Computed values

We ran DFT (r2SCAN) on orthorhombic Ba₆Ti₅OS₁₅ (space group C222₁, orthorhombic) and found that its E_form is -2.1 eV/atom.